First-principles data

Formula & Space group & System & Method & Remark & Result \\
\hline
V_O + Cl near the interface of a-La$_{2}$O$_{3}$ on a-SiO$_{2}$ & - & distance from interface 1 into the amorphous La$_{2}$O$_{3}$: 1.8 Å & DFT (r2SCAN) & one site in one model; one charge is only metastable; the glass itself may hold the carrier; a lower electronic state wasn't relaxed; includes a wider rearrangement of the stack; the same calculation in HSE06 missed its lab check & transition level above valence band of amorphous La2O3 (0/-1) 3.95 eV \\
wurtzite gallium nitride & - & boron–manganese defect pair (B$_\text{Ga}$–Mn$_\text{Ga}$), charge +2, spin 1, about Cs symmetry, nucleus: B with 3 N at 1.53 Å, part of the defect, 3.64 Å from the atom with the most spin & DD-PBE0 on HSE06 geometries & - & isotropic ¹¹B hyperfine coupling a -0.14 MHz; axial ¹¹B hyperfine coupling b (A∥ = a + 2b) 0.53 MHz; quadrupole coupling eQVzz/h of ¹¹B 3.58 MHz; net spin on the atom (in its Voronoi cell) 0.002 electrons \\
Al$_{2}$SbAs & P$\bar{4}$m2, No. 115 & tungsten-on-aluminum substitution (W$_\text{Al}$), alloy with an ordered atomic arrangement & r2SCAN+rVV10 with HSE06 band edges & spin-orbit coupling matters here, and is left out; less sure for a partly filled d or f shell & transition level above valence band (+1/0) 0.91 eV; transition level below conduction band (+1/0) 0.42 eV \\
OH-terminated α-cristobalite SiO$_{2}$(101) with 4.9 single Si-OH groups per nm² & - & band of the bend of OH bonded to B and Hf (the higher in wavenumber of 2 such; one mode per cell) at the reacting site after the step B-O-H* + HfCl4 → B-O-HfCl3* + HCl (earlier: BCl3 binds at O-H and loses Cl as HCl, then H2O replaces the grafted group's Cl with OH, releasing HCl (twice)), computational cell 1.6 nm² in area & r2SCAN+rVV10 & such values missed their lab check in r2SCAN+rVV10; the product may have lower forms & harmonic wavenumber 986 cm-1 \\
Si$_{3}$N$_{4}$/Al$_{0.25}$Ga$_{0.75}$N (polar faces) & - & Si atom (bonded to 3 N at 1.73 to 1.78 Å and 1 Si at 2.44 Å; 1.4 Å from the defect's centre; 4.8 Å into the amorphous Si3N4 from the interface at the N face (000-1) of Al0.25Ga0.75N) at an N vacancy (charge +1; 5.3 Å into the amorphous Si3N4 from the interface at the N face (000-1) of Al0.25Ga0.75N) in a stack & hybrid DFT (HSE06) & one small model of the interface; includes a wider rearrangement of the stack & intrinsic-atomic-orbital (IAO) charge of Si (ground state) 1.13 e \\
gaseous GaCl3(PH3) & - & name: trichloro(phosphine)gallium & binary-encounter-Bethe (BEB) theory on G0W0 levels//ωB97X-D3(BJ) & not checked against measurements & electron energy at the peak of the ionization cross section 68 eV \\
zinc-blende InP & F-43m & Mg on In's site next to P on In's site, in its lowest form at each charge & DFT (r2SCAN) & - & relaxation volume (charge +1, Fermi level at the valence band top) -17.8 Å³; relaxation volume (charge +1, Fermi level at the conduction band bottom) -4.1 Å³; slope of the formation energy with tensile biaxial strain in the (001) plane (charge +1, Fermi level at the valence band top, minimum over orientations) 59 meV/%; slope of the formation energy with tensile biaxial strain in the (001) plane (charge +1, Fermi level at the valence band top, maximum over orientations) 74 meV/%; slope of the formation energy with tensile strain under uniaxial stress along [110] (charge +1, Fermi level at the valence band top, minimum over orientations) 26 meV/%; slope of the formation energy with tensile strain under uniaxial stress along [110] (charge +1, Fermi level at the valence band top, maximum over orientations) 37 meV/% \\
a (110) superlattice of perovskite BaTiO3 and BaZrO3 & - & 2 and 2 cation planes in turn, stress-free, space group Pma2, pseudocubic axes a ≤ b, single domain at 0 K and fixed strain & r2SCAN+rVV10 with PBEsol's Born charges and ε∞ & this method missed its lab check; the cell is polar, so this may be a frozen ferroelectric's response & mean static permittivity 65.7; static permittivity normal to the layers 74.7; static permittivity along a 84.4; static permittivity along b 84.4; static permittivity along c 28.4 \\
*HCOOH → *HCOO + *H on Rh(111) predosed with fluorine to 9.9 atoms nm⁻² & - & slab area 1.01 × 10⁻¹⁴ cm² per cell & harmonic transition-state theory on RPBE//rev-vdW-DF2 & the barrier may be too high, as the path starts above the reactants' lowest state & log10 of the forward rate constant in s⁻¹ (200 °C) -6.0; log10 of the forward rate constant in s⁻¹ (300 °C) -2.8; log10 of the forward rate constant in s⁻¹ (400 °C) -0.4; log10 of the backward rate constant in s⁻¹ (300 °C, per site at unit coverages) 3.8 \\
rutile tin dioxide & P4$_{2}$/mnm, No. 136 & aluminum–aluminum defect pair (Al$_\text{Sn}$–Al$_\text{Sn}$), charge -1, spin 1/2, about Cs symmetry, nucleus: Sn with 6 O at 2.05 to 2.11 Å, 3.55 Å from the atom with the most spin & PBEsol on HSE06 geometries & the isotropic part lacks core polarization & isotropic ¹¹⁹Sn hyperfine coupling a 33.4 MHz; axial ¹¹⁹Sn hyperfine coupling b (A∥ = a + 2b) -0.45 MHz \\
the reaction Ru(Me-amd)2(CO)2* → Ru(CH3NC(CH3)NCH2)(Me-amd)(CO)2* + H* on Al-terminated RuAl(100) precovered with 1.9 Me-amd per nm² & - & 1.61 nm² cell, Me-amd: N,N'-dimethylacetamidinate & harmonic transition-state theory on RPBE//rev-vdW-DF2 & may be too fast, as any rise to the separated fragments isn't counted; the reactant is unbound in this method, so this means little & log10 of the forward rate constant in s⁻¹ (200 °C) 1.9; log10 of the forward rate constant in s⁻¹ (300 °C) 3.9; log10 of the forward rate constant in s⁻¹ (400 °C) 5.3 \\
the gas-phase dissociative electron attachment e⁻ + GeEtCl3 → GeCl3⁻ + C2H5 & - & - & CCSD(T)//ωB97X-D3(BJ) & not checked against measurements & thermochemical threshold energy at 0 K -0.49 eV \\
Cu & Fm-3m & randomly placed Ge atoms on Cu sites, 5.8 per 100 lattice sites & DFT (PBEsol) & - & density of states at the Fermi level 0.29 states/(eV atom) \\
amorphous In-Ga-Zn-O (In:Ga:Zn = 1:1:2) & - & O atom (bonded to 1 In, 1 Ga and 3 Zn; to 1 In, 1 Ga and 2 Zn without the defect; 3.19 Å from the defect) at an O vacancy (charge +2; the missing O was bonded to 4 In; nearest metals In at 2.3 Å, In at 2.4 Å, In at 2.4 Å, Zn at 2.8 Å and In at 3.3 Å) & DFT (r2SCAN) & such values missed their lab check; a learned potential made the glass; includes a lasting rearrangement of the glass & quadrupole coupling C_Q of ¹⁷O 2.89 MHz; field-gradient asymmetry η 0.81 \\
3C-silicon carbide & - & boron–boron defect pair (B$_\text{C}$–B$_\text{C}$), 3C polytype, charge +1, spin 1/2, about Cs symmetry, nucleus: Si with 2 C at 1.83 to 1.84 Å and 2 B at 1.98 Å, 1.98 Å from the atom with the most spin & hybrid DFT (HSE06) & probably depends on the cell's size & net spin on the atom (in its Voronoi cell) -0.006 electrons; net s spin on the atom (in its PAW sphere) -0.002 electrons; net p spin on the atom (in its PAW sphere) -0.009 electrons; net d spin on the atom (in its PAW sphere) 0.006 electrons \\
Al$_{2}$O$_{3}$ film on the GaN(0001) substrate & - & N atom (bonded to 1 N at 1.26 Å and 2 Ga at 2.02 to 2.08 Å; 1.6 Å from the defect's centre; 5.7 Å into the GaN from the interface at the N face (000-1) of GaN) at a Ga vacancy (charge +3; 4.2 Å into the GaN from the interface at the N face (000-1) of GaN) in a stack & r2SCAN ΔSCF on HSE06 geometries & atoms' shifts narrowly missed their lab check; one small model of the interface; the glass has partly ordered; atoms move off their sites; not converged with the cell's size & core-level N 1s binding-energy shift (relative to the same atom without the defect) 2.50 eV \\
CH$_{3}$CCH$_{3}$ adsorbed on the Al-terminated NiAl(100) surface & - & - & rev-vdW-DF2 & - & net Bader charge on the adsorbate -1.34 e; work function change on adsorption (one adsorbate per 1.0 nm²) -0.13 eV; highest harmonic wavenumber of the adsorbate 2919 cm-1 \\
hydroxylated monoclinic HfO$_{2}$ (001) facet with 7.6 μ-OH groups per nm² & - & N atom (in C12H29N3Ta; bonded to 2 C and Ta, and to Hf of the surface) of the adsorbed product of the step O-H* + Ta(NtBu)(NEt2)3 → O-Ta(NtBu)(NEt2)2* + HNEt2, at a coverage of 0.95/nm² & r2SCAN on r2SCAN+rVV10 geometries & the product may have lower forms & Bader charge of N (ground state) -1.25 e; Bader charge of N (with the core hole, counting its charge) -1.19 e; adsorbate's gain of Bader electrons with the core hole (which overstates the charge transfer) 0.20 \\
amorphous In-Ga-Zn oxide (In:Ga:Zn = 2:1:2) & - & In atom (bonded to 5 O at 2.07 to 2.26 Å), defect-free, quenched sample 7 & LAK on r2SCAN geometries & such values missed their lab check, which had only other elements; a learned potential made the glass & quadrupole coupling C_Q of ¹¹⁵In 380 MHz \\
indium gallium oxide (amorphous, 3 In per 1 Ga) & - & O atom (bonded to 3 In and 1 Ga at 1.91 to 2.23 Å), sample 5, generated by quenching, no defect introduced & r2SCAN with semicore states & such values missed their lab check; a learned potential made the glass & quadrupole coupling C_Q of ¹⁷O -1.39 MHz \\
subsurface interstitial S under the ferromagnetic Co(0001) surface & - & 2.1 S atoms/nm², most stable site 2.15 to 4.3 Å deep & rev-vdW-DF2 & metastable, as a structure with a displaced host atom lies lower & vibrational frequency of S in the fixed host (lowest of three modes) 314 cm⁻¹; vibrational frequency of S in the fixed host (middle of three modes) 395 cm⁻¹; vibrational frequency of S in the fixed host (highest of three modes) 488 cm⁻¹ \\
diamond-cubic germanium & - & arsenic–antimony defect pair (As$_\text{Ge}$–Sb$_\text{Ge}$), lowest formation energy configuration for each q & hybrid DFT (HSE06) & - & change in formation energy at a hydrostatic volume change of -1.5% (charge 0) 90 meV; change in formation energy at a hydrostatic volume change of +1.5% (charge 0) -90 meV; change in formation energy at -2% biaxial strain in the (001) plane in the most favourable orientation (charge 0) 136 meV; change in formation energy at +2% biaxial strain in the (001) plane in the most favourable orientation (charge 0) -174 meV; change in formation energy at -1% strain under uniaxial stress along [110] in the most favourable orientation (charge 0) 15 meV; change in formation energy at +1% strain under uniaxial stress along [110] in the most favourable orientation (charge 0) -62 meV \\
parallel bilayer of GaSe-type AlS on GaS with its upper layer shifted 5/12 of the cell's long diagonal from AbbA AbbA stacking & - & sites lettered from the bottom, anions in capitals, strained to a common lattice, AbbA BccB is at 1/3 & r2SCAN+rVV10 & not checked against measurements & energy relative to AbbA BccB stacking 6.84 meV per unit cell; interlayer spacing between the facing atomic planes 3.289 Å; electrostatic potential step (vacuum above minus below) 26.0 mV \\
interstitial Pd in amorphous Hf$_{41}$Si$_{11}$N$_{48}$ & - & inserted into the largest voids, then relaxed, average over sites & DFT (r2SCAN) & a learned potential made the glass & Bader charge of Pd (at rest) -0.84 e; Bader volume of Pd (at rest) 22.4 Å³; magnetic moment of Pd (at rest) 0 μB; distance from Pd to its nearest atom (at rest) 2.24 Å \\
CH$_{3}$OH* + I* → CH$_{3}$O* + HI* on Mo(110) predosed to 5.3 I per nm² & - & slab area 1.12 × 10⁻¹⁴ cm² per cell & rev-vdW-DF2 & this method missed its lab check on clean surfaces' barriers; the layer rearranges into a higher form than its reference, and a lower one may exist & activation barrier from the separately adsorbed reactants 1.37 eV; reverse activation barrier from the separately adsorbed products 0.72 eV; energy of the transition state less that on the clean surface, both relative to the gas 1.14 eV \\
tetragonal P42/nmc Hf$_{0.5}$Zr$_{0.5}$O$_{2}$ co-doped with Ga on 3.12% of cation sites and F on 1.56% of anion sites & - & fully relaxed, single Zr$_{16}$Hf$_{15}$GaO$_{63}$F SQS & r2SCAN+rVV10 & this method missed its lab check; functionals disagree widely & mean static permittivity (at fixed strain) 57.3; lowest principal static permittivity (at fixed strain) 17.8; middle principal static permittivity (at fixed strain) 72.8; highest principal static permittivity (at fixed strain) 81.3 \\
tungsten disulfide & - & W PKA, 2H polytype, bonded to 6 S, 150-atom supercell at 0 K, r2SCAN+rVV10 lattice, recoil along [-1 0.52 0.48 0.11], 36° off a bond direction, passing 0.9 Å from the W atom 3.0 Å ahead, single trajectory at 35.7 eV recoil & r2SCAN molecular dynamics & - & potential energy over the perfect crystal's (at 94.41 fs) 21.02 eV; potential energy over the perfect crystal's (at 140 fs) 24.95 eV; potential energy over the perfect crystal's (at 210.35 fs) 24.64 eV; potential energy over the perfect crystal's (at 314.52 fs) 22.01 eV; potential energy over the perfect crystal's (at 471.14 fs) 21.52 eV; potential energy over the perfect crystal's (at 704.32 fs) 18.14 eV \\
elementary step SiH$_{3}$CH$_{3}$* → SiH$_{2}$CH$_{3}$* + H* on CoSi$_{2}$(111) (Si termination) with CH$_{2}$CHCH$_{2}$ pre-adsorbed at 6.3 per nm² & - & slab area 1.12 × 10⁻¹⁴ cm² per cell & optB88-vdW//rev-vdW-DF2 & the same calculation in rev-vdW-DF2 missed its lab check on clean surfaces' barriers; the surface itself rearranges; the layer rearranges into a higher form than its reference, and a lower one may exist; the search may have missed a lower arrangement of the layer; no saddle was found on the path & energy of the proposed path's top above the separately adsorbed products 1.56 eV \\
gaseous BH2I & - & name: iodoborane & binary-encounter-Bethe (BEB) theory on G0W0 levels//ωB97X-D3(BJ) & not checked against measurements & electron energy at the peak of the ionization cross section 57 eV \\
vapor-phase conversion of WCl$_{5}$ and Al(C$_{2}$H$_{5}$)$_{3}$ into W(C$_{2}$H$_{5}$)Cl$_{4}$ and Al(C$_{2}$H$_{5}$)$_{2}$Cl by exchange of ligands & - & - & ωB97X-D3(BJ) & - & W-C distance (new bond in the first product) 2.08 Å; W-C Mayer bond order (new bond in the first product) 1.05; Hirshfeld charge on the W in the first product 0.52 e; Al-Cl distance (new bond in the second product) 2.11 Å; Al-Cl Mayer bond order (new bond in the second product) 1.14; Hirshfeld charge on the Al in the second product 0.56 e \\
shorted capacitor of polar (Pca21) ZrO2 (001) on Ti-ended TiN(111) and under Mo(110) & - & 8 cation planes thick, rock-salt TiN and bcc Mo strained to fit the film, abrupt single-domain model, polarization counted from cubic fluorite, polarized away from the top interface, planes counted from the interface that the polarization points away from & r2SCAN+rVV10 & not checked against measurements & mean cation Bader charge in cation plane 7 2.64 e; mean cation Bader charge in cation plane 8 1.92 e \\
hydroxylated monoclinic-phase ZrO$_{2}$($\bar{1}$11) at 4.5 bridging OH per nm² & - & reaction O-Ti(NMe2)3* + H2O → O-Ti(NMe2)2(OH)* + HNMe2 (co-reactant's ligand exchange; following O-H* + Ti(NMe2)4 → O-Ti(NMe2)3* + HNMe2; the grafted Ti is bonded to two O of the surface), simulation box cross-sectional area: 1.33 nm2 & transition-state theory on rev-vdW-DF2//r2SCAN+rVV10 & r2SCAN+rVV10 missed its lab check on barriers; a higher saddle may lie on the way; a lower path may exist; the barrier may be largely the molecule's release from another site & log10 of the rate of crossing the barrier in s⁻¹ (from the gas at 1 Torr, per free site, 200 °C) -1.4; log10 of the rate of crossing the barrier in s⁻¹ (from the gas at 1 Torr, per free site, 300 °C) -0.9; log10 of the rate of crossing the barrier in s⁻¹ (from the gas at 1 Torr, per free site, 400 °C) -0.5; log10 of the rate constant of crossing the barrier in s⁻¹ (from the adsorbed state, 100 °C) -4.5; log10 of the rate constant of crossing the barrier in s⁻¹ (from the adsorbed state, 200 °C) -1.0; log10 of the rate constant of crossing the barrier in s⁻¹ (from the adsorbed state, 300 °C) 1.4 \\